Calculated properties

We ran DFT-r2SCAN on Hf substituting for Sb in In3SbS6 [P21/m] (1 in 4) and found that its unit-cell parameter a is 10.76 angstrom, its b-axis lattice constant is 3.861 angstrom, its unit cell dimension c is 12.72 angstrom, its average distance from the dopant site to its 7 nearest neighbors is 2.639 angstrom and its volume change per atom is -0.505 %.
We ran DFT-r2SCAN on Bi substituting for Ti in Zr3TiO8 [P-43m] (1 in 4) and found that its unit-cell parameter a is 5.111 angstrom, its average distance from the dopant site to its 4 nearest neighbors is 2.098 angstrom and its volume change per atom is 1.962 %.
We ran DFT-r2SCAN on sulfur incorporated on the tellurium sublattice (site 1 of 6) in Sc2Te3 [P-1] (1 in 24) and found that its unit-cell parameter a is 7.132 angstrom, its b-axis lattice constant is 7.158 angstrom, its unit cell dimension c is 13.77 angstrom, its average distance from the dopant site to its 4 nearest neighbors is 2.636 angstrom and its volume change per atom is -1.386 %.
We ran DFT-PBEsol on hafnium incorporated on the titanium sublattice in V7Ti [R-3m] (1 in 4) and found that its unit-cell parameter a is 8.476 angstrom, its unit cell dimension c is 10.40 angstrom, its average distance from the dopant site to its 14 nearest neighbors is 2.837 angstrom and its volume change per atom is 1.091 %.
When carbon incorporated on the nitrogen sublattice in Al2InNP2 [I-4m2] (1 in 5) is calculated with DFT-r2SCAN, the unit-cell parameter a is 3.753 angstrom, the unit cell dimension c is 15.33 angstrom, the average distance from the dopant site to its 4 nearest neighbors is 2.134 angstrom and the volume change per atom is 1.010 %.
We ran DFT-HSE06 on BaAg2SnS2Se2 [C2] and found that its unit-cell parameter a is 10.89 angstrom, its b-axis lattice constant is 7.439 angstrom, its unit cell dimension c is 7.000 angstrom, its crystallographic density Dx is 5.285 g/cm^3, its mean NN distance is 2.573 angstrom and its cell angle beta (conventional cell) is 129.7 degrees.
When AlZn3Ag3 [P63/m] is calculated with DFT-r2SCAN, the unit-cell parameter a is 7.486 angstrom, the unit cell dimension c is 4.476 angstrom, the crystallographic density Dx is 8.358 g/cm^3, the mean NN distance is 2.751 angstrom and the minimum nearest-neighbour distance is 2.744 angstrom.
We ran DFT-r2SCAN on ordered MgSnP1.5As0.5 [C2] and found that its unit-cell parameter a is 13.02 angstrom, its b-axis lattice constant is 5.933 angstrom and its unit cell dimension c is 5.968 angstrom.
We ran DFT-r2SCAN on boron carbide (B13C2) and found that its unit-cell parameter a is 5.646 angstrom and its unit cell dimension c is 12.09 angstrom. Experimentally, it has a = 5.67, c = 12.19 Å.
When Se substituting for N in SiN2 [Pa-3] (1 in 16) is calculated with DFT-HSE06, the unit-cell parameter a is 4.548 angstrom, the mean shortest interatomic distance from the doping site is 1.968 angstrom and the volume change per atom is 8.953 %.
We ran DFT-r2SCAN on Ni substituting for Co (next to 9 Co and 3 Rh) in RhCo2Ag [P3m1] (1 in 18) (remark: doubtful: the cells may differ in a second way, such as a distortion that only some of them made, so their differences needn't come from the stated change) and found that its unit-cell parameter a is 2.675 angstrom, its unit cell dimension c is 8.609 angstrom, its average distance from the dopant site to its 12 nearest neighbors is 2.584 angstrom and its volume change per atom is 0.213 %.
We ran DFT-PBEsol on Ni5PdFe4Mn2 [P2/m] and found that its unit-cell parameter a is 5.014 angstrom, its b-axis lattice constant is 3.567 angstrom and its unit cell dimension c is 7.935 angstrom.
When Pb substituting for Sn (next to 3 Ge and 1 Si) in Sn2Ge7Si7 [Pm] (1 in 4) is calculated with DFT-r2SCAN, the unit-cell parameter a is 6.952 angstrom, the b-axis lattice constant is 3.996 angstrom, the unit cell dimension c is 13.25 angstrom, the average distance from the dopant site to its 4 nearest neighbors is 2.628 angstrom and the volume change per atom is 0.512 %.
We ran DFT-HSE06 on sulfur incorporated on the oxygen sublattice (site 2 of 4) in VP2O7 [P1] (1 in 28) and found that its unit-cell parameter a is 4.378 angstrom, its b-axis lattice constant is 15.90 angstrom, its unit cell dimension c is 8.075 angstrom, its mean shortest interatomic distance from the doping site is 1.940 angstrom and its volume change per atom is 2.400 %.
When carbon incorporated on the nitrogen sublattice (next to 1 In and 3 Zn) in In2Zn3Ge3N8 [Cmm2] (1 in 16) is calculated with DFT-r2SCAN, the unit-cell parameter a is 6.494 angstrom, the b-axis lattice constant is 6.570 angstrom, the unit cell dimension c is 9.482 angstrom, the average distance from the dopant site to its 4 nearest neighbors is 2.002 angstrom and the volume change per atom is 0.443 %.
We ran DFT-r2SCAN on cadmium incorporated on the chromium sublattice in C15 Cr2Nb [Fd-3m] (1 in 16) and found that its unit-cell parameter a is 6.968 angstrom, its average distance from the dopant site to its 6 nearest neighbors is 2.618 angstrom and its volume change per atom is 2.326 %.